| crystal | space group | theory | Au-5d N(EF) per eV per Au atom | Cu-3d N(EF) per eV per Cu atom | Al-3p N(EF) per eV per Al atom |
|---|---|---|---|---|---|
| AlAu2Cu | P4/mmm | DFT (r2SCAN) | 0.077 | 0.10 | 0.37 |